At the r²SCAN+rVV10 level, a Fe(110) coating on SrMoO4(001) (remark: this method failed a lab check: a work of adhesion's change between two substrates) shows an interfacial work of separation of 1.24 J/m2, an adhesion work (no more than twice the surface energy of the metal) of 1.24 J/m2 and a wetting angle of 124 degrees.
At the r²SCAN+rVV10 level, Fm-3m Pd(110) on Pm-3n V3Sb(110) shows an interfacial work of separation of 5.96 J/m2, a closest atomic contact across the interface of 2.35 Å and a contact potential difference V_CPD of 0.908 eV.
According to r²SCAN+rVV10, Fm-3m ThN(100) on Pm-3m SrTiO3(100) (remark: this method failed a lab check: work of separation) has an interfacial work of separation of 2.04 J/m2.
According to r²SCAN+rVV10, the TiO2(112) [I4_1/amd]/monoclinic As2Te3(001) interface has an interfacial work of separation of 0.243 J/m2, a closest atomic contact across the interface of 2.89 Å and an interface dipole of 0.547 eV.
At the r²SCAN+rVV10 level, the tetragonal PrSF(001)/cubic BAs(110) interface shows an interfacial work of separation of 0.454 J/m2, a closest atomic contact across the interface of 1.95 Å and an interface dipole of -0.728 eV.
At the r²SCAN+rVV10 level, Pm-3m NbO(100) on Fm-3m Al(100) shows an interfacial work of separation of 2.95 J/m2, a closest atomic contact across the interface of 2.71 Å and a contact potential difference V_CPD of -1.01 eV.
At the r²SCAN+rVV10 level, the cubic InAs(110)/hexagonal MoSe2(0001) interface, coincidence cell 2 shows an interfacial work of separation of 0.252 J/m2, a closest atomic contact across the interface of 3.28 Å and an interface dipole of -0.00808 eV.
According to r²SCAN+rVV10, the rhombohedral Bi(0001)/tetragonal LaOF(101) interface (remark: this method failed a lab check: work of separation) has an interfacial work of separation of 0.311 J/m2.
At the r²SCAN+rVV10 level, the cubic TiC(100)/cubic NiAl(110) interface shows an interfacial work of separation of 2.47 J/m2, a closest atomic contact across the interface of 1.96 Å and a contact potential difference V_CPD of -0.276 eV.
At the r²SCAN+rVV10 level, Fddd TiSi2(111) on Pbam Bi2Al4O9(010) (remark: this method failed a lab check: work of separation) shows an interfacial work of separation of 0.922 J/m2.
At the r²SCAN+rVV10 level, the cubic K2S(110)/cubic PbS(110) interface shows an interfacial work of separation of 0.557 J/m2, a closest atomic contact across the interface of 2.82 Å and an interface dipole of -1.57 eV.
According to r²SCAN+rVV10, the cubic AgI(111)B/hexagonal MoSe2(0001) interface has an interfacial work of separation of 0.289 J/m2, a closest atomic contact across the interface of 2.72 Å and an interface dipole of 0.736 eV.
At the r²SCAN+rVV10 level, the tetragonal MgF2(101)/TiO2(101) [P4_2/mnm] interface, coincidence cell 3 shows an interfacial work of separation of 2.20 J/m2, a closest atomic contact across the interface of 2.04 Å and an interface dipole of 0.129 eV.
According to r²SCAN+rVV10, the tetragonal IrO2(100)/monoclinic Lu2WO6(001) interface (remark: this method failed a lab check: work of separation) has an interfacial work of separation of 2.46 J/m2.
At the r²SCAN+rVV10 level, the orthorhombic Cu2MgSiS4(010)/tetragonal PbTiO3(100) interface shows an interfacial work of separation of 0.584 J/m2, a closest atomic contact across the interface of 1.99 Å and an interface dipole of 0.308 eV.
According to r²SCAN+rVV10, the cubic BeS(110)/orthorhombic Sr2Si(100) interface has an interfacial work of separation of 0.611 J/m2, a closest atomic contact across the interface of 2.23 Å and an interface dipole of 1.44 eV.
According to r²SCAN+rVV10, the rhombohedral NaRhO2(0001)/trigonal SiO2(10-10) interface has an interfacial work of separation of 0.527 J/m2, a closest atomic contact across the interface of 1.66 Å and an interface dipole of -2.88 eV.
At the r²SCAN+rVV10 level, the tetragonal MnGa(001)/cubic MgAl2O4(110) interface, coincidence cell 2 (remark: this method failed a lab check: work of separation) shows an interfacial work of separation of 1.50 J/m2.
At the r²SCAN+rVV10 level, the tetragonal W5Si3(110)/orthorhombic Cu3Al(100) interface shows an interfacial work of separation of 3.71 J/m2, a closest atomic contact across the interface of 2.39 Å and a contact potential difference V_CPD of -0.267 eV.
According to r²SCAN+rVV10, the cubic Cr3Si(100)/cubic Mo3Ge(100) interface has an interfacial work of separation of 4.27 J/m2, a closest atomic contact across the interface of 2.29 Å and a contact potential difference V_CPD of 0.0211 eV.
According to r²SCAN+rVV10, the cubic CaF2(110)/tetragonal CuGaS2(110) interface has an interfacial work of separation of 0.790 J/m2, a closest atomic contact across the interface of 1.91 Å and an interface dipole of -2.15 eV.
At the r²SCAN+rVV10 level, the cubic Pb(100)/cubic ZnS(100) interface (remark: this method failed a lab check: work of separation) shows an interfacial work of separation of 0.532 J/m2.
According to r²SCAN+rVV10, the cubic Ag(100)/monoclinic CaTiSiO5(100) interface (remark: this method failed a lab check: work of separation) has an interfacial work of separation of 0.646 J/m2.
According to r²SCAN+rVV10, Pm-3m TmTl(100) on R-3m GeSb2Te4(0001), fit 2 (remark: this method failed a lab check: work of separation) has an interfacial work of separation of 2.59 J/m2.
At the r²SCAN+rVV10 level, the monoclinic MoO2(10-1)/rhombohedral KErS2(10-14) interface (remark: this method failed a lab check: work of separation) shows an interfacial work of separation of 0.783 J/m2.
At the r²SCAN+rVV10 level, the rhombohedral Mo3Te4(11-20)/tetragonal AlInP2(100) [zincblende (110)] interface (remark: this method failed a lab check: work of separation) shows an interfacial work of separation of 0.544 J/m2.
According to r²SCAN+rVV10, Cu(001) on Sr-ended SrSnO3(010) (orthorhombic perovskite structure) (remark: this method failed a lab check: a work of adhesion's change between two substrates) has an interfacial work of separation of 0.880 J/m2, an adhesion work (no more than twice the surface energy of the metal) of 0.877 J/m2 and a wetting angle of 124 degrees.
According to r²SCAN+rVV10, the hexagonal Zr(10-10)/orthorhombic GeAsSe(001) interface (remark: this method failed a lab check: work of separation) has an interfacial work of separation of 2.79 J/m2.
According to r²SCAN+rVV10, I4/mmm Bi2O2Se(101) on P63mc ZnS(10-10) [4H polytype] has an interfacial work of separation of 0.644 J/m2, a closest atomic contact across the interface of 2.02 Å and an interface dipole of -1.83 eV.
According to r²SCAN+rVV10, the orthorhombic Bi2S3(100)/hexagonal PbI2(0001) [4H polytype] interface has an interfacial work of separation of 0.187 J/m2, a closest atomic contact across the interface of 3.72 Å and an interface dipole of 0.125 eV.
At the r²SCAN+rVV10 level, I41/amd Sn(100) on P63/mcm Zr5Ge3(10-10) shows an interfacial work of separation of 2.59 J/m2, a closest atomic contact across the interface of 2.93 Å and a contact potential difference V_CPD of 0.558 eV.
According to r²SCAN+rVV10, R-3c InF3(01-12) on P-4m2 AlGaAs2(100) [zincblende (110)] has an interfacial work of separation of 1.31 J/m2, a closest atomic contact across the interface of 1.74 Å and an interface dipole of -0.322 eV.